Calculated properties

Within r2SCAN with semicore states, an O atom (bonded to 4 In at 2.17 to 2.24 Å) in amorphous In-Ga-Zn oxide (In:Ga:Zn = 2:1:1) (defect-free, quenched sample 3) (remark: such values missed their lab check; a learned potential made the glass) is found to have a ¹⁷O quadrupolar coupling constant C_Q of 2.42 MHz.
Sc on Zn's site in ZnInGaO4 (R3m) (ordered model, charge +1, no free-carrier scattering, 1e20 defects/cm³, averaged over directions) was studied in HSE06 (partly with r2SCAN force constants) + T-matrix and Boltzmann transport (remark: the same calculation in r2SCAN missed its lab check on dopants that give free carriers; the defect's scattering is probably a little low; the real, disordered material conducts heat much less well), where its phonon thermal conductivity at 300 K with defect-induced force-constant changes but no mass difference equals 24.6 W/(m K).
Within HISS, interstitial H in amorphous In-Ga-Zn oxide (In:Ga:Zn = 2:1:3) (mean over sites) (remark: a learned potential made the glass; not checked against measurements; leaves out levels buried in the valence band, so may be too shallow; some of its traps are shallow in r2SCAN, and may ionise in a larger cell) is found to have a filled Kohn-Sham defect level relative to the conduction band minimum (charge -1, as a hydroxyl beside two trapped electrons) of -1.16 eV.
the gas-phase dissociation MoO2Cl(OtBu) → MoO2(OtBu) + Cl was studied in B2GP-PLYP-D3(BJ)//ωB97X-D3(BJ) (remark: not checked against measurements), where its bond dissociation energy at 0 K equals 4.47 eV.